Calculated properties

Q: What does transition-state theory with Eckart tunneling on ωB97M-V//ωB97X-D3(BJ) give for the gas-phase ligand exchange Ti(N(CH3)2)2Cl2 + SiH3N(CH3)2 → Ti(N(CH3)2)3Cl + SiH3Cl (remark: not checked against measurements)?
A: The common logarithm of the limiting high-pressure reaction probability per collision at 100 °C is -15.9, the common logarithm of the limiting high-pressure reaction probability per collision at 200 °C is -14.2, the common logarithm of the limiting high-pressure reaction probability per collision at 300 °C is -13.1 and the common logarithm of the limiting high-pressure reaction probability per collision at 400 °C is -12.3.

Task: estimate the transition-state theory with Eckart tunneling on ωB97M-V//ωB97X-D3(BJ) result for the formation of NiH(SiCl<sub>3</sub>)Cl<sub>2</sub> from NiCl<sub>2</sub> and SiHCl<sub>3</sub> by gas-phase oxidative addition (remark: this method missed its lab check on rates; in ωB97M-V at 300 °C it's limited by the product's own Gibbs energy, so only an upper bound; a species has a lower, rearranged form; a species has a lower isomer; part of the path wasn't followed, so the barrier may be higher; needs a change of spin, so may be far slower; a far lower saddle may exist; may be far slower at low pressure; a species is a high-lying quintet, not what would really form).
Answer: log10 reaction probability per collision (100 °C, triplet channel, high-pressure limit) -51.5, log10 reaction probability per collision (200 °C, triplet channel, high-pressure limit) -41.1, log10 reaction probability per collision (300 °C, triplet channel, high-pressure limit) -34.4 and log10 reaction probability per collision (400 °C, triplet channel, high-pressure limit) -29.6

Task: estimate the transition-state theory with Eckart tunneling on ωB97M-V//ωB97X-D3(BJ) result for the protolytic elimination of C<sub>2</sub>H<sub>6</sub> from Al(C<sub>2</sub>H<sub>5</sub>)<sub>3</sub> + CH<sub>3</sub>SH to form Al(C<sub>2</sub>H<sub>5</sub>)<sub>2</sub>(CH<sub>3</sub>S) in the gas phase (remark: this method missed its lab check on rates).
Answer: common logarithm of the limiting high-pressure reaction probability per collision at 100 °C -7.2, common logarithm of the limiting high-pressure reaction probability per collision at 200 °C -6.9, common logarithm of the limiting high-pressure reaction probability per collision at 300 °C -6.7 and common logarithm of the limiting high-pressure reaction probability per collision at 400 °C -6.5

Q: What does transition-state theory with Eckart tunneling on ωB97M-V//ωB97X-D3(BJ) give for the bimolecular oxidative-addition reaction between IrCl₃(g) and SiH₂Cl₂(g) producing IrH(SiHCl₂)Cl₃(g) (remark: this method missed its lab check on rates; overstated, as the saddle lies below the reactants; may be far slower at low pressure; another path may be far faster; strong spin-orbit coupling is left out)?
A: The common logarithm of the limiting high-pressure reaction probability per collision at 100 °C is -0.5, the common logarithm of the limiting high-pressure reaction probability per collision at 200 °C is -1.5, the common logarithm of the limiting high-pressure reaction probability per collision at 300 °C is -2.2 and the common logarithm of the limiting high-pressure reaction probability per collision at 400 °C is -2.7.

Task: estimate the transition-state theory with Eckart tunneling on ωB97M-V//ωB97X-D3(BJ) result for the gas-phase ligand exchange Ni(EtCp)2 + Al(CH3)3 → Ni(EtCp)(CH3) + Al(EtCp)(CH3)2 (remark: not checked against measurements).
Answer: common logarithm of the limiting high-pressure reaction probability per collision at 100 °C -14.0, common logarithm of the limiting high-pressure reaction probability per collision at 200 °C -10.9, common logarithm of the limiting high-pressure reaction probability per collision at 300 °C -9.6 and common logarithm of the limiting high-pressure reaction probability per collision at 400 °C -9.1

Task: estimate the transition-state theory with Eckart tunneling on ωB97M-V//ωB97X-D3(BJ) result for the gas-phase reaction Al(CH3CH(CH3)O)(CH3)2 + Si(NH2)(OSiH3)3 → Al(CH3CH(CH3)O)(CH3)(NH2) + Si(CH3)(OSiH3)3 (second reactant: a molecular model of an amino group on oxide; surface modeled: silicon oxynitride) (remark: not checked against measurements).
Answer: common logarithm of the limiting high-pressure reaction probability per collision at 100 °C -13.9, common logarithm of the limiting high-pressure reaction probability per collision at 200 °C -13.1, common logarithm of the limiting high-pressure reaction probability per collision at 300 °C -12.5 and common logarithm of the limiting high-pressure reaction probability per collision at 400 °C -12.0

Q: What does transition-state theory with Eckart tunneling on ωB97M-V//ωB97X-D3(BJ) give for the abstraction HfCl<sub>4</sub>(g) + GeH<sub>3</sub>(g) → HfCl<sub>3</sub>(g) + GeH<sub>3</sub>Cl(g) (remark: not checked against measurements; a lower saddle may exist; strong spin-orbit coupling is left out)?
A: The common logarithm of the limiting high-pressure reaction probability per collision at 100 °C is -13.0, the common logarithm of the limiting high-pressure reaction probability per collision at 200 °C is -11.1, the common logarithm of the limiting high-pressure reaction probability per collision at 300 °C is -9.8 and the common logarithm of the limiting high-pressure reaction probability per collision at 400 °C is -8.9.

Task: estimate the transition-state theory with Eckart tunneling on ωB97M-V//ωB97X-D3(BJ) result for the protolytic elimination of CH<sub>4</sub> from Ti(CH<sub>3</sub>)Cl<sub>3</sub> + CH<sub>3</sub>OH to form Ti(CH<sub>3</sub>O)Cl<sub>3</sub> in the gas phase (remark: this method missed its lab check on rates).
Answer: common logarithm of the limiting high-pressure reaction probability per collision at 100 °C -10.8, common logarithm of the limiting high-pressure reaction probability per collision at 200 °C -9.8, common logarithm of the limiting high-pressure reaction probability per collision at 300 °C -9.0 and common logarithm of the limiting high-pressure reaction probability per collision at 400 °C -8.5

Q: What does transition-state theory with Eckart tunneling on ωB97M-V//ωB97X-D3(BJ) give for the gas-phase ligand exchange Ti(N(CH3)2)3Cp + AlCl3 → Ti(N(CH3)2)2CpCl + Al(N(CH3)2)Cl2 (remark: not checked against measurements; in ωB97M-V at 300 °C it's limited by collisions, so only an upper bound; overstated, as the saddle lies below the reactants)?
A: The common logarithm of the limiting high-pressure reaction probability per collision at 100 °C is 0.0, the common logarithm of the limiting high-pressure reaction probability per collision at 200 °C is 0.0, the common logarithm of the limiting high-pressure reaction probability per collision at 300 °C is 0.0 and the common logarithm of the limiting high-pressure reaction probability per collision at 400 °C is 0.0.

Q: What does transition-state theory with Eckart tunneling on ωB97M-V//ωB97X-D3(BJ) give for the gas-phase reaction Al(CH3CH(CH3)O)(CH3)2 + SiCl(OSiH3)3 → Al(CH3)2Cl + Si(OSiH3)3(OCH(CH3)2) (second reactant: a molecular model of a chloride; surface modeled: silica) (remark: not checked against measurements; overstated, as the saddle lies below the reactants)?
A: The common logarithm of the limiting high-pressure reaction probability per collision at 100 °C is -4.9, the common logarithm of the limiting high-pressure reaction probability per collision at 200 °C is -5.7, the common logarithm of the limiting high-pressure reaction probability per collision at 300 °C is -6.1 and the common logarithm of the limiting high-pressure reaction probability per collision at 400 °C is -6.3.

Q: What does transition-state theory with Eckart tunneling on ωB97M-V//ωB97X-D3(BJ) give for the oxidative addition of GeH<sub>4</sub> to Pt(CH<sub>3</sub>)<sub>2</sub>(cod) in the gas phase, giving PtH(GeH<sub>3</sub>)(CH<sub>3</sub>)<sub>2</sub>(cod) (cod: 1,5-cyclooctadiene) (remark: this method missed its lab check on rates; may be far slower at low pressure)?
A: The common logarithm of the limiting high-pressure reaction probability per collision at 100 °C is -13.7, the common logarithm of the limiting high-pressure reaction probability per collision at 200 °C is -11.8, the common logarithm of the limiting high-pressure reaction probability per collision at 300 °C is -10.6 and the common logarithm of the limiting high-pressure reaction probability per collision at 400 °C is -9.8.

Task: estimate the transition-state theory with Eckart tunneling on ωB97M-V//ωB97X-D3(BJ) result for the protolytic elimination of CH<sub>4</sub> from WH(CH<sub>3</sub>)<sub>5</sub> + H<sub>2</sub> to form WH<sub>2</sub>(CH<sub>3</sub>)<sub>4</sub> in the gas phase (remark: this method missed its lab check on rates).
Answer: common logarithm of the limiting high-pressure reaction probability per collision at 100 °C -8.3, common logarithm of the limiting high-pressure reaction probability per collision at 200 °C -7.5, common logarithm of the limiting high-pressure reaction probability per collision at 300 °C -6.9 and common logarithm of the limiting high-pressure reaction probability per collision at 400 °C -6.5

Task: estimate the transition-state theory with Eckart tunneling on ωB97M-V//ωB97X-D3(BJ) result for the protolytic elimination of HCl from InH<sub>2</sub>Cl + H<sub>2</sub> to form InH<sub>3</sub> in the gas phase (remark: this method missed its lab check on rates).
Answer: common logarithm of the limiting high-pressure reaction probability per collision at 100 °C -20.2, common logarithm of the limiting high-pressure reaction probability per collision at 200 °C -16.6, common logarithm of the limiting high-pressure reaction probability per collision at 300 °C -14.2 and common logarithm of the limiting high-pressure reaction probability per collision at 400 °C -12.5

Q: What does transition-state theory with Eckart tunneling on ωB97M-V//ωB97X-D3(BJ) give for the gas-phase protolysis SiH(CH3)3 + CH3C(O)OH → Si(CH3)3(OC(CH3)(O)) + H2 (remark: this method missed its lab check on rates)?
A: The common logarithm of the limiting high-pressure reaction probability per collision at 100 °C is -20.6, the common logarithm of the limiting high-pressure reaction probability per collision at 200 °C is -17.4, the common logarithm of the limiting high-pressure reaction probability per collision at 300 °C is -15.3 and the common logarithm of the limiting high-pressure reaction probability per collision at 400 °C is -13.9.

Q: What does transition-state theory with Eckart tunneling on ωB97M-V//ωB97X-D3(BJ) (ωB97X-V for some structures) give for the gas-phase silylation Ni(tmeda)Cl2 + SiH2Cl2 → Ni(SiHCl2)(tmeda)Cl + HCl (tmeda: tetramethylethylenediamine) (remark: not checked against measurements; needs a change of spin, so may be far slower)?
A: The log10 reaction probability per collision (100 °C, triplet channel, high-pressure limit) is -24.4, the log10 reaction probability per collision (200 °C, triplet channel, high-pressure limit) is -20.6, the log10 reaction probability per collision (300 °C, triplet channel, high-pressure limit) is -18.0 and the log10 reaction probability per collision (400 °C, triplet channel, high-pressure limit) is -16.2.

Q: What does transition-state theory with Eckart tunneling on ωB97M-V//ωB97X-D3(BJ) give for the gas-phase abstraction Rh(EtCp)(cod) + OH → Rh(cyclo[C(CH2CH2)CHCHCHCH])(cod) + H2O (cod: 1,5-cyclooctadiene) (remark: not checked against measurements)?
A: The common logarithm of the limiting high-pressure reaction probability per collision at 100 °C is -3.8, the common logarithm of the limiting high-pressure reaction probability per collision at 200 °C is -3.7, the common logarithm of the limiting high-pressure reaction probability per collision at 300 °C is -3.7 and the common logarithm of the limiting high-pressure reaction probability per collision at 400 °C is -3.6.

Q: What does transition-state theory with Eckart tunneling on ωB97M-V//ωB97X-D3(BJ) give for the gas-phase reaction Hf(MeCp)2(CH3)2 + cyclo[CH2SiH2CH2SiH2] → Hf(CH2SiH2CH2SiH2(cyclo[CHCHCHCHC(CH3)]))(MeCp)(CH3)2 (second reactant: a molecular model of a carbosilane ring of two Si; surface modeled: a low-k organosilicate) (remark: not checked against measurements; another of the model's groups binds in the highest saddle, which may lie too low; part of the path wasn't followed, so the barrier may be higher)?
A: The common logarithm of the limiting high-pressure reaction probability per collision at 100 °C is -37.1, the common logarithm of the limiting high-pressure reaction probability per collision at 200 °C is -30.7, the common logarithm of the limiting high-pressure reaction probability per collision at 300 °C is -26.5 and the common logarithm of the limiting high-pressure reaction probability per collision at 400 °C is -23.6.

Task: estimate the transition-state theory with Eckart tunneling on ωB97M-V//ωB97X-D3(BJ) result for the reaction Nb(N(CH<sub>3</sub>)<sub>2</sub>)5(g) + Si<sub>2</sub>H<sub>6</sub>(g) → Nb(N(CH<sub>3</sub>)<sub>2</sub>)4(SiH<sub>3</sub>)(g) + SiH<sub>3</sub>N(CH<sub>3</sub>)<sub>2</sub>(g) (remark: not checked against measurements).
Answer: common logarithm of the limiting high-pressure reaction probability per collision at 100 °C -22.9, common logarithm of the limiting high-pressure reaction probability per collision at 200 °C -19.7, common logarithm of the limiting high-pressure reaction probability per collision at 300 °C -17.6 and common logarithm of the limiting high-pressure reaction probability per collision at 400 °C -16.1

Task: estimate the transition-state theory with Eckart tunneling on ωB97M-V//ωB97X-D3(BJ) result for the gas-phase protolysis ReCl5 + H2O2 → Re(OOH)Cl4 + HCl (remark: this method missed its lab check on rates; strong spin-orbit coupling is left out).
Answer: common logarithm of the limiting high-pressure reaction probability per collision at 100 °C -7.1, common logarithm of the limiting high-pressure reaction probability per collision at 200 °C -6.7, common logarithm of the limiting high-pressure reaction probability per collision at 300 °C -6.3 and common logarithm of the limiting high-pressure reaction probability per collision at 400 °C -6.1

Task: estimate the transition-state theory with Eckart tunneling on ωB97M-V//ωB97X-D3(BJ) result for gas-phase Rh(Me-amd)(CO)<sub>2</sub> + Br -> Rh(CH<sub>3</sub>NC(CH<sub>2</sub>)NCH<sub>3</sub>)(CO)<sub>2</sub> + HBr (Me-amd: N,N'-dimethylacetamidinate) (remark: not checked against measurements; the pair may be trapped as a complex).
Answer: common logarithm of the limiting high-pressure reaction probability per collision at 100 °C -9.9, common logarithm of the limiting high-pressure reaction probability per collision at 200 °C -8.4, common logarithm of the limiting high-pressure reaction probability per collision at 300 °C -7.4 and common logarithm of the limiting high-pressure reaction probability per collision at 400 °C -6.7

Task: estimate the transition-state theory with Eckart tunneling on ωB97M-V//ωB97X-D3(BJ) result for the gas-phase abstraction MoCp2Cl2 + CH3 → MoCp2Cl + CH3Cl (remark: not checked against measurements).
Answer: common logarithm of the limiting high-pressure reaction probability per collision at 100 °C -11.4, common logarithm of the limiting high-pressure reaction probability per collision at 200 °C -9.9, common logarithm of the limiting high-pressure reaction probability per collision at 300 °C -9.0 and common logarithm of the limiting high-pressure reaction probability per collision at 400 °C -8.3

Task: estimate the transition-state theory with Eckart tunneling on ωB97M-V//ωB97X-D3(BJ) result for the gas-phase abstraction IrCl(CO)3 + SiCl3 → Ir(CO)3 + SiCl4 (remark: not checked against measurements; overstated, as the saddle lies below the reactants; strong spin-orbit coupling is left out).
Answer: common logarithm of the limiting high-pressure reaction probability per collision at 100 °C 0.0, common logarithm of the limiting high-pressure reaction probability per collision at 200 °C -0.4, common logarithm of the limiting high-pressure reaction probability per collision at 300 °C -1.3 and common logarithm of the limiting high-pressure reaction probability per collision at 400 °C -2.1

Task: estimate the transition-state theory with Eckart tunneling on ωB97M-V//ωB97X-D3(BJ) result for the gas-phase reaction Rh(Me-amd)(CO)<sub>2</sub> + Si<sub>2</sub>H<sub>6</sub> → Rh(Me-amd)(SiH<sub>3</sub>)<sub>2</sub>(CO)<sub>2</sub> (Me-amd: N,N'-dimethylacetamidinate) (remark: this method missed its lab check on rates; may be far slower at low pressure).
Answer: common logarithm of the limiting high-pressure reaction probability per collision at 100 °C -11.8, common logarithm of the limiting high-pressure reaction probability per collision at 200 °C -10.5, common logarithm of the limiting high-pressure reaction probability per collision at 300 °C -9.7 and common logarithm of the limiting high-pressure reaction probability per collision at 400 °C -9.0

Task: estimate the transition-state theory with Eckart tunneling on ωB97M-V//ωB97X-D3(BJ) result for the exchange reaction ZrHF<sub>3</sub>(g) + SiH<sub>4</sub>(g) → ZrH<sub>2</sub>F<sub>2</sub>(g) + SiH<sub>3</sub>F(g) (remark: not checked against measurements).
Answer: common logarithm of the limiting high-pressure reaction probability per collision at 100 °C -17.9, common logarithm of the limiting high-pressure reaction probability per collision at 200 °C -15.0, common logarithm of the limiting high-pressure reaction probability per collision at 300 °C -13.1 and common logarithm of the limiting high-pressure reaction probability per collision at 400 °C -11.7

Task: estimate the transition-state theory with Eckart tunneling on ωB97M-V//ωB97X-D3(BJ) result for the gas-phase protolysis SiH2IOCH3 + CH3OH → SiH2(OCH3)2 + HI (remark: this method missed its lab check on rates).
Answer: common logarithm of the limiting high-pressure reaction probability per collision at 100 °C -11.1, common logarithm of the limiting high-pressure reaction probability per collision at 200 °C -10.0, common logarithm of the limiting high-pressure reaction probability per collision at 300 °C -9.2 and common logarithm of the limiting high-pressure reaction probability per collision at 400 °C -8.7

Task: estimate the transition-state theory with Eckart tunneling on ωB97M-V//ωB97X-D3(BJ) result for the gas-phase silylation Ti(CH3)Cl3 + Si2Cl6 → Ti(SiCl3)(CH3)Cl2 + SiCl4 (remark: not checked against measurements).
Answer: common logarithm of the limiting high-pressure reaction probability per collision at 100 °C -35.7, common logarithm of the limiting high-pressure reaction probability per collision at 200 °C -29.5, common logarithm of the limiting high-pressure reaction probability per collision at 300 °C -25.5 and common logarithm of the limiting high-pressure reaction probability per collision at 400 °C -22.6

Task: estimate the transition-state theory with Eckart tunneling on ωB97M-V//ωB97X-D3(BJ) result for the gas-phase protolysis of the titanium complex Ti(CH<sub>3</sub>CH(CH<sub>3</sub>)O)4 by HI to give Ti(CH<sub>3</sub>CH(CH<sub>3</sub>)O)3I + CH<sub>3</sub>CH(CH<sub>3</sub>)OH (remark: this method missed its lab check on rates; overstated, as the saddle lies below the reactants; another path may be far faster).
Answer: common logarithm of the limiting high-pressure reaction probability per collision at 100 °C -1.1, common logarithm of the limiting high-pressure reaction probability per collision at 200 °C -1.8, common logarithm of the limiting high-pressure reaction probability per collision at 300 °C -2.3 and common logarithm of the limiting high-pressure reaction probability per collision at 400 °C -2.6

Q: What does transition-state theory with Eckart tunneling on ωB97M-V//ωB97X-D3(BJ) give for the formation of PtH(CH<sub>2</sub>CHCH<sub>2</sub>)<sub>2</sub>Br from Pt(CH<sub>2</sub>CHCH<sub>2</sub>)<sub>2</sub> and HBr by gas-phase oxidative addition (remark: this method missed its lab check on rates; may be far slower at low pressure)?
A: The common logarithm of the limiting high-pressure reaction probability per collision at 100 °C is -11.8, the common logarithm of the limiting high-pressure reaction probability per collision at 200 °C is -10.1, the common logarithm of the limiting high-pressure reaction probability per collision at 300 °C is -8.9 and the common logarithm of the limiting high-pressure reaction probability per collision at 400 °C is -8.1.

Q: What does transition-state theory with Eckart tunneling on ωB97M-V//ωB97X-D3(BJ) give for the exchange reaction AlH(CH<sub>3</sub>)Cl(g) + SiH<sub>4</sub>(g) → AlH<sub>2</sub>Cl(g) + SiH<sub>3</sub>CH<sub>3</sub>(g) (remark: not checked against measurements)?
A: The common logarithm of the limiting high-pressure reaction probability per collision at 100 °C is -19.5, the common logarithm of the limiting high-pressure reaction probability per collision at 200 °C is -16.4, the common logarithm of the limiting high-pressure reaction probability per collision at 300 °C is -14.4 and the common logarithm of the limiting high-pressure reaction probability per collision at 400 °C is -12.9.

Q: What does transition-state theory with Eckart tunneling on ωB97M-V//ωB97X-D3(BJ) give for the gas-phase protolysis Nb((CH3)3CN)(N(CH3)2)3 + CH3CH(CH3)OH → Nb(CH3CH(CH3)O)((CH3)3CN)(N(CH3)2)2 + HN(CH3)2 (remark: this method missed its lab check on rates; overstated, as the saddle lies below the reactants)?
A: The common logarithm of the limiting high-pressure reaction probability per collision at 100 °C is -3.2, the common logarithm of the limiting high-pressure reaction probability per collision at 200 °C is -4.0, the common logarithm of the limiting high-pressure reaction probability per collision at 300 °C is -4.5 and the common logarithm of the limiting high-pressure reaction probability per collision at 400 °C is -4.8.

Task: estimate the transition-state theory with Eckart tunneling on ωB97M-V//ωB97X-D3(BJ) result for the formation of CoH(CH<sub>3</sub>)(CO)<sub>3</sub> from Co(CO)<sub>3</sub> and CH<sub>4</sub> by gas-phase oxidative addition (remark: this method missed its lab check on rates; may be far slower at low pressure).
Answer: common logarithm of the limiting high-pressure reaction probability per collision at 100 °C -15.4, common logarithm of the limiting high-pressure reaction probability per collision at 200 °C -12.8, common logarithm of the limiting high-pressure reaction probability per collision at 300 °C -11.1 and common logarithm of the limiting high-pressure reaction probability per collision at 400 °C -9.9

Task: estimate the transition-state theory with Eckart tunneling on ωB97M-V//ωB97X-D3(BJ) result for the Rh(CO)<sub>4</sub> + OH abstraction channel of the gas-phase O + RhH(CO)<sub>4</sub> reaction (remark: not checked against measurements; a lower saddle may exist; overstated, as the saddle lies below the reactants).
Answer: common logarithm of the limiting high-pressure reaction probability per collision at 100 °C -1.3, common logarithm of the limiting high-pressure reaction probability per collision at 200 °C -1.5, common logarithm of the limiting high-pressure reaction probability per collision at 300 °C -1.6 and common logarithm of the limiting high-pressure reaction probability per collision at 400 °C -1.6